Calculations on HfZrTaNbSn2 (space group C2) with DFT-HSE06 yield an electronic density of states near the Fermi level (within about 0.4 eV) of 0.406 states/eV per atom and an energy relative to the composition-weighted average of HfZrNb₂Sn₂ and HfZrTa₂Sn₂ in their I4mm forms of -1.403 meV atom⁻¹. Calculations on a neutral Mg-on-Ge antisite in Sr2Mg2SiGe (space group P4mm) (24-atom cell) with DFT-r2SCAN yield an electronic density of states near the Fermi level (within about 0.4 eV) of 0.234 states/eV per atom.